Computed values

CoRuF6 [R-3, no. 148] by r²SCAN+U → capacity on filling it with Li 95 mAh/g, mean voltage of filling it with Li 3.51 V
YCu6O8Cl [Fm-3m, no. 225] by r²SCAN → capacity on filling it with Li 83 mAh/g, mean voltage of filling it with Li 2.32 V
nickel chromate [Cmcm, no. 63] by r²SCAN+U → capacity on filling it with Li 148 mAh/g, mean voltage of filling it with Li 3.00 V
CaFeF5 [C2/c, no. 15] by r²SCAN+U → capacity on filling it with Li 135 mAh/g, mean voltage of filling it with Li 2.89 V
Mn3CrO8 [C2/m] by r²SCAN+U → capacity on filling it with Li 76 mAh/g, mean voltage of filling it with Li 2.86 V
CuInF6 [P-31c, no. 163] by r²SCAN → capacity on filling it with Li 90 mAh/g, mean voltage of filling it with Li 5.35 V
CoGeF8 [P21/c] by r²SCAN+U → capacity on filling it with Li 180 mAh/g, mean voltage of filling it with Li 6.01 V
CdNiCo3O8 [R-3m, no. 166] by r²SCAN+U → capacity on filling it with Li 56 mAh/g, mean voltage of filling it with Li 4.16 V
GdV(BO3)2 [R-3, no. 148], element: Li by derived from the filling of voids (a learned potential's choice of filling) → capacity on filling it with Li 81 mAh/g
strontium metaniobate [Pmm2, no. 25], element: Li by derived from the filling of voids (a learned potential's choice of filling) → capacity on filling it with Li 71 mAh/g